DFT results

crystal; symmetry; case; functional; remark; result
LaCuZn2Al; Imm2; -; LDA; doubtful: it includes the strain energy of another functional's geometry; E_f -0.3 eV/atom
Li2CsI3; P-4m2; at 4 GPa; DD-RSH-CAM+SOC; -; calculated E_gap 5.8 eV
AuAgLa4Mg6; Fmm2; -; SevenNet-l3i5 (machine-learned potential); doubtful: it relaxed to a cell whose proportions differ from the given one's by over 8%; lowest zone-center optical phonon frequency (negative if imaginary) -49.61 1/cm
AuFeSr2P2; P-6m2; -; HISS; "not the ground state; doubtful"; volume per atom 23 Å³/atom
AlFe; Pm-3m; -; SCAN; -; magnetic moment 0.4 Bohr magnetons per atom
Ag2CaGe2; I4/mmm; under uniaxial strain of -1% in the [110] direction; HSE06; -; lowest zone-center optical phonon frequency (negative if imaginary) 66.87 1/cm
CuBiSeO; P4/nmm; external pressure of 6 GPa; r2SCAN; -; volume per atom 16 Å³/atom
Au2AgZn; P4/mmm; -; r2SCAN; -; "mean density of states in a window of roughly ±0.2 eV centred on EF 0.264 states/eV per atom; ⟨vF⟩ 11.21 10⁵ m/s"
InGaAl2P4; R3m; -; PBEsol; -; calculated E_gap 1.1 eV
MoTiSi4; C2/m; -; r2SCAN; -; volume per atom 14 Å³/atom
CaBaLi2P2; P-3m1; -; PBE0; -; volume per atom 22 Å³/atom
NiGe; P4/nmm; under biaxial strain of -3% in the (110) plane; HSE06; without LO-TO splitting; top zone-centre optical mode 330 1/cm
ZnSr2O2Cl2; I4/mmm; -; BLYP; -; effective mass of electrons 0.35 mₑ
WHfS2Te2; P-6m2; -; PBEsol; doubtful: it includes the strain energy of another functional's geometry; E_f -0.8 eV/atom
Zn3Hg2SSe4; R3m; -; PBEsol; doubtful; κL along the c axis at room temperature 0.905 W/mK
BeAl2Te4; I-4; -; r2SCAN; -; hole effective mass (harmonic mean over directions) 0.365 mₑ